Computed values

TiZr4S3Se7 (space group P3m1); vdW-DF2; V/N: 27 Å³/atom
BiSF (space group P63mc); DFT (r2SCAN); V/N: 22 Å³/atom
Ca2Sn2SiP (space group P4mm); PET-MAD-S 1.6 (machine-learned potential); V/N: 27 Å³/atom
ScPtPdIn (space group F-43m), (111)-plane biaxial strain: -1.2%; hybrid DFT (HSE06); V/N: 17 Å³/atom
Sn3Ge2C (space group I-4m2), -1% uniaxial strain along [001]; DFT (r2SCAN); V/N: 24 Å³/atom
CsWBr6 (space group R-3m), +4.5% biaxial strain in the (0001) plane; DFT (LDA); V/N: 31 Å³/atom
Ga4NAs2Bi (space group I-42m); DFT-PBEsol; V/N: 21 Å³/atom
LiYTe2 (space group I41/amd); hybrid DFT (HSE06); V/N: 29 Å³/atom